Computed values

r2SCAN run on MnNi5Al4 (P4/mmm, no. 123) finished: number of electrons in occupied 3d states per Mn atom = 5.6, DOS-weighted average of E − EF over occupied Mn 3d states = -3.00 eV, number of electrons in occupied 3d states per Ni atom = 8.9, DOS-weighted average of E − EF over occupied Ni 3d states = -2.45 eV, number of electrons in occupied 3p states per Al atom = 2.5, DOS-weighted average of E − EF over occupied Al 3p states = -4.55 eV